DFT results

r2SCAN meta-GGA predicts that an interstitial W atom (W_{i}) in m-hafnia (M_tot = 0 μ_B at q = +4, M_tot = 1 μ_B at q = +3) (remark: the spin is unsure) has a ΔQ (+4/+3) of 2.43 amu^½ Å and a ΔR_max between charge states +4 and +3 of 0.14 Å.

r2SCAN meta-GGA gives Pt incorporated on the Zn sublattice (Pt_{Zn}) in wurtzite zinc oxide (total magnetic moment 0 μB for q = 0 and 1 μB for q = -1, metastable configuration at q = 0) (remark: one charge would lose its carrier to a band; such energies were too low in their lab check) a vertical optical transition energy for electron ionization at q = -1 of 0.62 eV and a photon energy of vertical emission on hole capture at charge -1, if radiative of 0.64 eV.

HSE06 on r2SCAN geometries gives an O atom (bonded to 2 In and 1 Ga; to 2 In, 1 Ga and 1 Zn without the defect; 2.87 Å from the defect) at interstitial H (charge -1; as a hydroxyl; nearest metals Ga at 2.5 Å, In at 2.7 Å, In at 2.8 Å, In at 3.0 Å and Ga at 3.0 Å) in amorphous In-Ga-Zn oxide (In:Ga:Zn = 2:3:1) (remark: such values missed their lab check; a learned potential made the glass; it may ionize in a larger cell; metals trap two of the electrons, and in HSE06 such forms are almost never as stable as charge +1) an oxygen-17 quadrupolar coupling C_Q of 5.96 MHz.

optB88-vdW//rev-vdW-DF2 gives the reaction Ti(CH3CH(CH3)O)3* → Ti(CH3CH(CH3)O)2* + CH3CH(CH3)O* on Si/Ti-terminated C54-TiSi2(131) (axes a < b < c) (remark: this method puts whole depositions too far uphill) a reaction energy at infinite separation of the adsorbed species of 0.28 eV.

harmonic transition-state theory on r2SCAN+rVV10//rev-vdW-DF2 gives the reaction Al(N(CH3)2)Cl2* → Al(N(CH3)2)Cl* + Cl* on Al/Cu-terminated η2-CuAl(001) (axes b < c < a) (remark: the same calculation in rev-vdW-DF2 missed its lab check on barriers) a log10 k_fwd (s⁻¹) at 200 °C of 6.4, a log10 k_fwd (s⁻¹) at 300 °C of 7.5, a log10 k_fwd (s⁻¹) at 400 °C of 8.3, a log10 of the reverse rate constant in s⁻¹ at 300 °C, per site at unit coverages of 8.4 and a log10 of the reaction probability per incident gas molecule at 300 °C of 0.0.

r2SCAN on HSE06 geometries predicts that the B–B complex (B_{C}–B_{C}) in 3C-silicon carbide (3C polytype, charge -1, spin 1/2, about C2v symmetry, nucleus: Si with 2 C at 1.88 Å and 2 B at 1.96 to 1.97 Å, 1.96 Å from the atom with the most spin) (remark: the isotropic part lacks core polarization) has a Si-29 contact hyperfine constant of 11.6 MHz and an anisotropic part b of the silicon-29 hyperfine interaction (where A∥ = a + 2b) of -24.2 MHz.

harmonic transition-state theory on RPBE//rev-vdW-DF2 predicts that the CoSi2(111) surface reaction CoH(PF3)4* → Co(PF3)4* + H* (Si-terminated slab, 16.1 at./nm² of preadsorbed Si) (lateral cell area: 1.49 nm²) (remark: no saddle, and the path may rise further; may be too fast, as any rise to the separated fragments isn't counted; the reactant is unbound in this method, so this means little) has a log10 k_fwd (s⁻¹) at 200 °C of 7.9, a log10 k_fwd (s⁻¹) at 300 °C of 8.8 and a log10 k_fwd (s⁻¹) at 400 °C of 9.5.

TASK on r2SCAN geometries predicts that Si:Be (Fd-3m, [Be] = 7.7×10²⁰ cm⁻³, 1.56% of Si sites) (regularly spaced neutral dopants, constrained to the pristine r2SCAN cell, no SO coupling) (remark: not checked against measurements) has an energy difference between the valence band edge and the Fermi level (E_v − E_F) of 0.393 eV and a conduction band edge energy measured from the Fermi level of 1.290 eV.